First-principles data

DFT-r2SCAN predicts that an O atom (bonded to 3 In and 1 Ga; 3.39 Å from the defect) at interstitial H (charge -1; as a hydroxyl; nearest metals In at 2.6 Å, In at 2.7 Å, In at 2.9 Å, Ga at 3.1 Å and In at 3.3 Å) in low-density a-InGaZnO4 (ρ = 5.53 g/cm³) (remark: such values missed their lab check; a learned potential made the glass; metals trap two of the electrons, and in HSE06 such forms are almost never as stable as charge +1) has a NQCC C_Q for ¹⁷O of 3.26 MHz and an EFG asymmetry parameter η of 0.47.

RPBE on rescaled PBEsol geometries gives a foreign Si atom on the (0001) crystal face of Ru [P63/mmc] (A step (close-packed, square microfacet) of the unreconstructed stepped (01-19) surface, 10.5 Å mean terrace width, A/B steps alternating, 1 Si every 8.1 Å along the step) (remark: not checked against measurements) a step binding energy (most stable step site vs. most stable terrace site, positive if the step is favored) of 0.35 eV, a ΔE_step per unit step length (Si, terrace → step) of -42 meV/Å, a log10 of the step-to-terrace site occupancy ratio (most stable site of each, dilute Boltzmann estimate at 25 °C) of 5.9, a log10 of the step-to-terrace site occupancy ratio (most stable site of each, dilute Boltzmann estimate at 200 °C) of 3.7 and a log10 of the step-to-terrace site occupancy ratio (most stable site of each, dilute Boltzmann estimate at 400 °C) of 2.6.

HSE06 (partly with r²SCAN force constants) + T-matrix and Boltzmann transport gives the H interstitial (H_i) in alpha-Ge (1E20 defects/cc, defect charge +1, free-carrier scattering off) (remark: the same calculation in r2SCAN missed its lab check on dopants that give free carriers; rough, as an atom is too loosely held to be harmonic) a κph at T = 200 K of 86.2 W/m·K, a κph at T = 400 K of 42.6 W/m·K and a κph at T = 600 K of 28.1 W/m·K.

HSE06 ΔSCF on r²SCAN+rVV10 geometries predicts that an F atom (bonded to Si of the surface) of reacted BF3 (split into CH3BF2 (with CH3 from the slab, with no bond to the surface) and F (on Si)) on Si(111), with one CH3 on each top Si atom (coverage 0.87 per nm²) (remark: its lab check passed, but had no case like this; other products may be lower) has a binding energy Eb of the fluorine 1s level with respect to the vacuum level of the surface without adsorbates (calibrated to one measured line) of 689.54 eV.

ωB97X-D3(BJ) gives gaseous FeH(CO)2⁺ (triplet, cation of: dicarbonylhydridoiron) (remark: a ground state's spin is unsure; a structure keeps a stray imaginary mode) a zero-point energy of 0.574 eV and a highest harmonic frequency ω_max of 2324 cm⁻¹.

r²SCAN+rVV10 predicts that Ta single atom + V_S(top) in free-standing 1T-TiS2 monolayer (adsorbed from above) (remark: this method missed its lab check; the atom pulls one of the sheet's from its place) has a vertical displacement from the sheet midplane, upward positive of 2.23 angstrom.

LAK on r²SCAN geometries predicts that a Ga atom (bonded to 4 O; 3.95 Å from the defect) at an O vacancy (charge 0; the missing O was bonded to 2 In and 1 Ga; nearest metals Ga at 1.6 Å, In at 1.7 Å, In at 2.2 Å, Zn at 2.7 Å and Ga at 2.7 Å) in amorphous 1:3:2 indium-gallium-zinc oxide (remark: such values missed their lab check; a learned potential made the glass) has a ⁷¹Ga quadrupolar coupling constant C_Q of 18.2 MHz.

HISS gives a regular In-O bond near the interface of amorphous Al2O3 on amorphous InGaZnO4 (3.3 Å into the amorphous InGaZnO4 from interface 2, total charge 0, reaction: In-O + HF → In-F + H-O) (remark: one path at one site in one model; a higher saddle may be missing; more than one step, with one saddle converged; no saddle lies above both ends; not checked against measurements) a transition-state energy, ETS, with the bare neutral site and HF in the gas phase as the energy zero of 0.13 eV.

r²SCAN+rVV10 gives the etch step (*O)3SiH + HCl(g) → (*O)3SiCl + H2(g) (HCl replacing H) on α-cristobalite SiO2(101) with 4.9 Si-H per nm² (1.63 nm² cell) (remark: charges from the smooth valence density) a net Bader charge on the Si atom involved in the reaction at the transition state of 3.16 e and a net Bader charge on the Cl atom involved in the reaction at the transition state of -0.61 e.

rev-vdW-DF2 predicts that NO/Mo(110) (slab cell with a surface area of 1.12 nm²) (remark: at best metastable in rev-vdW-DF2; lies above a mixture of thinner and denser layers in rev-vdW-DF2) has a coverage-averaged adsorption energy at 15.2/nm², per adsorbate, negative when stable of -2.47 eV.

r²SCAN+rVV10 predicts that the reaction O(g) → O(surface) on O-adsorbed Cu(111) (θ = 13.7 O/nm², initially adsorbate-free surface) (0.66 nm² slab cell) (remark: this method missed its lab check; a rebuilt layer, which a real surface needn't reach) has a coverage-averaged reaction energy, 0 → this coverage of -4.45 eV.

B3LYP-D4/C-PCM gives the aqueous cleavage of the Si-Cl bond of Si(OSiH3)(OH)2-Cl (a cluster model of SiO2 with leftover Cl) by F⁻ (associative pathway, 3 additional explicit waters, etchant concentration 1 mol/L) (remark: this method missed its lab check) a Gibbs free energy increase at 25 °C between the two points that define the ωB97M-V barrier of 38.3 kJ mol⁻¹.

binary-encounter-Bethe (BEB) theory on Hartree-Fock orbitals with an ωB97M-V threshold gives gaseous WCl4(OH) (name: tetrachloro(hydroxo)tungsten) (remark: not checked against measurements; Hartree-Fock's electronic state may differ from DFT's) a peak value of the total electron ionisation cross-section Q_ion of 17.2 Å² and an electron impact energy at maximum σ_ion of 76 eV.

transition-state theory on optB88-vdW//r²SCAN+rVV10 (no better than guessing on published processes) gives the initial uptake of (cyclopentadienyl)tris(dimethylamido)hafnium after the inhibitor acetylacetone (enol) (100 Pa; a layer with a one-molecule gap in each cell wherever it stays) on bare Ru(0001) vs. a-HfO2 (6.7 OH/nm²) (at 10 Pa precursor) (remark: r2SCAN+rVV10 missed its lab check on sticking probabilities; first steps on ideal surfaces, not a film's selectivity; one patch of a glass that a learned potential made; this approach missed its lab check on selectivity; uptake on HfO2 is rough) a log10 of the uptake selectivity for Ru(0001) over HfO2 (ratio of rates) at 150 °C of 14.2, a log10 of the uptake selectivity for Ru(0001) over HfO2 (ratio of rates) at 250 °C of 12.6 and a log10 of the uptake selectivity for Ru(0001) over HfO2 (ratio of rates) at 350 °C of 10.3.

rev-vdW-DF2 predicts that the IrSi(011) surface reaction cyclo[CCCH2CHCHCHCHCH]* → cyclo[CCCHCHCHCHCHCH]* + H* (silicon termination, unit cell with b < a < c) (remark: the barrier may be far too high, as the path may not begin at the reactant's lowest pose) has a C–H distance in the transition state, breaking bond of 1.61 angstrom, a modulus of the imaginary harmonic frequency of the transition structure on a rigid slab of 744 cm⁻¹, a net adsorbate charge at the transition state from Bader analysis of -1.32 e and a zero-point energy correction to the forward activation energy of -0.19 eV.

HSE06-D3(BJ)//r²SCAN+rVV10 predicts that the ligand transfer F* + NbCl5 → Cl* + NbFCl4, which hands Cl to a top Hf atom (originally bonded to 5 F and 1 O) on amorphous-phase HfO2, θ(F) = 6.7 nm⁻² (1.19 nm² slab cell) (remark: r2SCAN+rVV10 missed its lab check on barriers; a higher saddle may lie on the way; a lower path may exist; one patch of a glass that a learned potential made; the barrier may be largely the molecule's release from another site; the surface is metastable, as it has a lower form) has an Ea from the adsorbed state of 1.04 eV, an ETS relative to the separated reactants of -0.75 eV and an energy barrier of the back reaction from the adsorbed products of 0.26 eV.

PBEsol on HSE06 geometries gives an Al vacancy (V_Al) in alpha-Al2O3 [R-3c] (charge +3, spin 2, about C1 symmetry, nucleus: O with 1 O at 1.49 Å and 2 Al at 2.08 to 2.15 Å, 2.67 Å from the atom with the most spin) (remark: a lower, rearranged state exists; the state is in doubt; the ground state is unsure) an isotropic ¹⁷O hyperfine constant A_iso of -5.42 MHz, an anisotropic ¹⁷O hyperfine coupling constant b (A∥ = a + 2b) of 3.90 MHz, a nuclear quadrupole coupling constant of ¹⁷O of -18.4 MHz and a Voronoi atomic spin population ρ of 0.189 electrons.

r²SCAN-D4//PBE0-D3(BJ) predicts that the gas-phase reaction [InMe2(SH)]2 → 2 InMe2(SH) (remark: not checked against measurements) has a reaction enthalpy for dissociation at 298 K of 141.5 kJ mol⁻¹.

PBEsol (partly with r²SCAN force constants) + T-matrix and Boltzmann transport predicts that O substituting for P (O_P) in ZB InP (1E20 defects/cc, defect charge +1, free-carrier scattering off) (remark: the same calculation in r2SCAN missed its lab check on dopants that give free carriers; the defect's scattering is probably a little low; the change in the bonds probably reaches beyond the atoms calculated) has a lattice thermal conductivity (T = 300 K, boundary mean free path Λb = 20 nm) of 3.95 W/m·K, a lattice thermal conductivity (T = 300 K, boundary mean free path Λb = 100 nm) of 9.37 W/m·K and a lattice thermal conductivity (T = 300 K, boundary mean free path Λb = 1000 nm) of 20.7 W/m·K.

r²SCAN+rVV10//rev-vdW-DF2 predicts that Co(CH2CHCH2)(CO)2(ads) → Co(CH2CHCH2)(CO)(ads) + CO(ads) on CoSi2(111) with Si termination (remark: the same calculation in rev-vdW-DF2 missed its lab check; no saddle, as the path falls straight to the products) has a barrier along the proposed path, relative to the adsorbed reactant of 0.27 eV.

DFT-PBEsol predicts that LiBi [P4/mmm] (r2SCAN-optimized geometry) has a ballistic conductance per unit area across the (001) plane of 0.437 ×10¹⁵ S/m², a ballistic conductance per unit area across the (100) plane of 0.750 ×10¹⁵ S/m², a ballistic conductance per unit area across the (110) plane of 0.847 ×10¹⁵ S/m², a ballistic conductance per unit area across the (101) plane of 0.698 ×10¹⁵ S/m² and a ballistic conductance per unit area across the (111) plane of 0.817 ×10¹⁵ S/m².

DFT-HSE06 predicts that the As–N complex (As_Si–N_C) in 4H-SiC (4H polytype, charge +1, spin 1/2, on the hexagonal site of C and the quasi-cubic site of Si, about Cs symmetry, nucleus: Si with 4 C at 1.88 Å, 3.03 Å from the atom with the most spin) (remark: the isotropic part lacks core polarization) has an A_iso(²⁹Si) of -18.8 MHz and an A_dip(²⁹Si) (A∥ = A_iso + 2A_dip) of -1.90 MHz.

harmonic transition-state theory on optB88-vdW//rev-vdW-DF2 gives the reaction CH2N(CH2)CHCH* → CH2NCH2* + C2H2* on Ni-terminated δ-Ni2Si(100) (axes b < a < c) (remark: the same calculation in rev-vdW-DF2 missed its lab check on barriers) a log10(k1/s⁻¹), forward step, T = 200 °C of 3.8, a log10(k1/s⁻¹), forward step, T = 300 °C of 5.6, a log10(k1/s⁻¹), forward step, T = 400 °C of 6.9 and a log10 of the site-normalized backward rate constant in s⁻¹ at unit coverages, 300 °C of 4.5.

DFT-r2SCAN gives W [Im-3m] (in uniaxial strain normal to (110), lateral lattice held) (remark: past the first instability in r2SCAN) a tensile Cauchy stress σ at a strain of 24% of 55.4 GPa, a tensile Cauchy stress σ at a strain of 27% of 56.1 GPa, a tensile Cauchy stress σ at a strain of 30% of 55.9 GPa and a tensile Cauchy stress σ at a strain of 33% of 54.9 GPa.

DFT-r2SCAN predicts that Al on the Sc sublattice at the Σ5 (310)[001] symmetric tilt GB of Cu3Au-type Al3Sc (boundary-plane supercell of 1.06 nm² containing one antisite atom) (remark: not checked against measurements) has a min E_seg vs. substitutional solute in bulk Al3Sc (E_seg < 0: segregation favored) of -0.94 eV.

ωB97M-V/C-PCM//B3LYP-D4 predicts that the aqueous-phase hydrolysis of the Ge-O linkage by water in the GeCl2(OH)-OGeH3 cluster representing GeO2 (microsolvated by 3 additional waters, in pure water, associative channel) (remark: this method missed its lab check) has a ΔG‡ at 25 °C (maximum rise in G from the reactants or any prior minimum) of 29.4 kJ mol⁻¹ and a lg(k/s⁻¹) per bond from Eyring theory in pure H2O at 25 °C of 7.6.

scalar-relativistic CCSD(T) gives an isolated system of one neutral technetium atom and one neutral lutetium atom (lowest-lying state found, measured from the free-atom dissociation limit) (remark: not checked against measurements; less sure, as one determinant describes the pair poorly) an interaction potential at an internuclear distance of 1.8 Å of 0.820 eV.

RPBE//rev-vdW-DF2 gives the reaction 5/2 TiAl(s) + AlI3(g) → 7/4 TiAl2(s) + 3/4 TiI4(g) (remark: this method missed its lab check, putting depositions too far uphill) an electronic reaction energy ΔEr of -0.82 eV, a reaction free energy at 200 °C with each gas at 1 bar of -0.54 eV, a reaction free energy at 300 °C with each gas at 1 bar of -0.49 eV and a reaction free energy at 400 °C with each gas at 1 bar of -0.44 eV.

HSE06-D3(BJ)//r²SCAN+rVV10 predicts that the reaction O-H* + O-Sn(NMe2)3* → (O)2Sn(NMe2)2* + HNMe2 (later ligand exchange; following O-H* + Sn(NMe2)4 → O-Sn(NMe2)3* + HNMe2; the grafted Sn is bonded to one O and one OH of the surface) on hydroxylated β-Ga2O3(010) with a terminal-OH coverage of 5.8 per nm² and a bridging-OH coverage of 5.8 per nm² (in-plane supercell area 1.37 nm²) (remark: not checked against measurements) has a product desorption energy of 1.52 eV.

ωB97M-V//ωB97X-D3(BJ) predicts that the electron-induced dipolar dissociation of gaseous NbFCl2 into F⁻ and NbCl2⁺ (remark: not checked against measurements) has a thermochemical threshold at 0 K of 10.56 eV.

rev-vdW-DF2 gives the surface reaction CH3_ads → CH2_ads + H_ads on single-crystal Ir(111) (remark: this method missed its lab check) an activation barrier relative to the adsorbed reactant of 0.31 eV.

r²SCAN + T-matrix and Boltzmann transport gives silicon vacancies in beta-Si3N4 (defects of charge -4, no scattering by free electrons or holes, mean over crystal directions) (remark: this method missed its lab check on dopants that give free carriers; the defect's scattering is probably a little low; this method makes the pure crystal's conductivity far too high; a lower structure may have been missed; this charge state may not be the stable one) a lattice contribution to the thermal conductivity at room temperature with 1 × 10¹⁷ defects per cm³ of 204 W/m·K, a κL at room temperature with 1 × 10¹⁸ defects/cm³ of 199 W/m·K, a lattice thermal conductivity (LTC) with 1 × 10^19 defects/cm^3 at room temperature of 164 W/m·K, a lattice thermal conductivity at room temperature for a defect concentration of 1 × 10²⁰ cm⁻³ of 84.0 W/m·K and a κL at room temperature with 1 × 10²¹ defects/cm³ of 31.6 W/m·K.